First-principles data

## Cd1 Hg2 S1 Te2 in Cmc21, I_{i}
r2SCAN+rVV10 results
remark: may include the filling of a band, with the framework broken
binding energy of one added I atom: -1.50 eV

## half-Heusler DyPtBi, I_{i}
r²SCAN results
remark: 4f moments left out
binding energy of one added I atom: -3.57 eV
volume that one added I atom takes up: 33.8 Å³
change of the cell's net moment with one I atom added: 0.00 μB